DFT results

Crystal  Space group  System  Functional  Remark  Result
Ir  Fm-3m  free-standing 1.77 nm thick (110) film, 13 atomic layers  RPBE on rescaled r2SCAN geometries  this method missed its lab check on elements' work functions  work function 4.79 eV
Fe lattice-matched in-plane to an Rh(100) substrate  -  film thickness 1 ML  r2SCAN+rVV10  -  work function 4.50 eV; shortest distance from the first layer to substrate Rh 2.60 Å; Bader charge per atom of the first layer 0.32 e; magnitude of the top layer's Hirshfeld spin moment per atom 3.22 μB; top layer's d-band centre relative to the Fermi level -1.39 eV
N(CH3)2 adsorbate layer on the Al-terminated (110) surface of γ-TiAl  -  1.37 nm² surface supercell  rev-vdW-DF2  the surface itself rearranges; at best metastable in rev-vdW-DF2; may be far too high, as forms that rebuild the surface were set aside  work function (7.3 per nm²) 3.15 eV
H-adsorbed Cu(111) (θ = 13.7 H/nm², initially adsorbate-free surface)  -  surface unit cell of 0.66 nm²  rev-vdW-DF2//r2SCAN+rVV10  r2SCAN+rVV10 missed its lab check on level shifts  work function 5.05 eV; change in work function from the unmodified surface -0.01 eV
one Mo atom on free-standing monolayer 1H-TaS2 with one S vacancy in the upper face  -  where it lands from above, in a periodic sheet of 47 atoms  rev-vdW-DF2  -  work function (on the atom's side) 5.67 eV
1,3-cyclohexadiene overlayer on rhodium(211)  -  1.07 nm² cell, chd: 1,3-cyclohexadiene  rev-vdW-DF2  -  work function (3.7 per nm²) 3.56 eV; mean Bader charge per adsorbate (3.7 per nm²) -0.26 e
Cl adatom overlayer on Al/Ru-terminated RuAl(110)  -  1.01 nm² surface supercell  rev-vdW-DF2  -  work function (1.0 per nm²) 4.98 eV; mean Bader charge per adsorbate (1.0 per nm²) -0.62 e; work function (3.0 per nm²) 4.97 eV; mean Bader charge per adsorbate (3.0 per nm²) -0.61 e; work function (4.9 per nm²) 5.09 eV; mean Bader charge per adsorbate (4.9 per nm²) -0.62 e
atomic iodine overlayer on ZrSi2(021) (Si termination, c < a < b)  -  0.92 nm² surface supercell  rev-vdW-DF2  -  work function (4.4 per nm²) 4.50 eV; mean Bader charge per adsorbate (4.4 per nm²) -0.42 e; work function (5.5 per nm²) 4.55 eV; mean Bader charge per adsorbate (5.5 per nm²) -0.41 e; work function (6.6 per nm²) 4.66 eV; mean Bader charge per adsorbate (6.6 per nm²) -0.39 e
CuAl2  I4/mcm, no. 140  freestanding (110) thin film (t = 0.99 nm), 9 atomic layers, Al termination on both faces, as-cut d12 = 1.35 Å to the subsurface Al layer, ordered O overlayer on the top face, coverage 4.9 atoms nm⁻²  DFT-r2SCAN  this method missed its lab check on elements' work functions  work function (mean of the top and bottom faces) 4.97 eV
Ni-covered NiSi2(111) surface with Si termination (atomic Ni adlayer)  -  1.15 nm² surface supercell  rev-vdW-DF2  the surface itself rearranges  work function (18.2 per nm²) 4.77 eV; mean Bader charge per adsorbate (18.2 per nm²) -0.27 e
AlF* on Al/Ni-terminated NiAl(110)  -  0.94 nm² surface supercell  rev-vdW-DF2  the surface itself rearranges  work function (12.8 per nm²) 4.68 eV; mean Bader charge per adsorbate (12.8 per nm²) 0.52 e
pseudomorphic Cu/TiN(111) with a clean, Ti-terminated substrate  -  film thickness 1 ML  r2SCAN+rVV10  the slab's magnetism may be an artefact  work function 3.88 eV; shortest distance from the first layer to substrate Ti 2.61 Å; Bader charge per atom of the first layer -0.56 e; magnitude of the top layer's Hirshfeld spin moment per atom 0.00 μB; top layer's d-band centre relative to the Fermi level -2.72 eV
pseudomorphic Mo on Zn(0001)  -  1 monolayer  r2SCAN+rVV10  -  work function 5.60 eV; shortest distance from the first layer to substrate Zn 2.76 Å; Bader charge per atom of the first layer 0.04 e; magnitude of the top layer's Hirshfeld spin moment per atom 0.00 μB; top layer's d-band centre relative to the Fermi level -0.27 eV
Co  P6_3/mmc, no. 194  isolated [2-1-10] nanowire with a diameter of 1.27 nm, made, 30 atoms per period  r2SCAN on rescaled PBEsol geometries  this method missed its lab check on elements' work functions  work function 4.59 eV
Mo  Im-3m, no. 229  freestanding (110) thin film (t = 2.23 nm), 10 monolayers  RPBE on rescaled r2SCAN geometries  this method missed its lab check on elements' work functions  work function 4.39 eV
Ni lattice-matched in-plane to an Cu(111) substrate  -  3 monolayers  r2SCAN+rVV10  -  work function 4.82 eV; shortest distance from the first layer to substrate Cu 2.50 Å; Bader charge per atom of the first layer -0.03 e; magnitude of the top layer's Hirshfeld spin moment per atom 0.83 μB; top layer's d-band centre relative to the Fermi level -1.80 eV